Computed values

compound  method  remark  d_TS(ad–Mo), shortest, lowest-barrier hop [Å]  saddle-point height over the outermost atom of the clean surface, lowest-energy hopping path [Å]  Bader charge at the transition state of the lowest-barrier hop [e]  magnitude of the Hirshfeld atomic spin population N↑ − N↓ of the adatom at the easiest hop's saddle point [μB]
single adsorbed Mo atom on Mo(110) surface-alloyed with Zn to 25% of the top layer  r2SCAN+rVV10  the added element's arrangement is assumed  2.24  1.74  0.04  1.95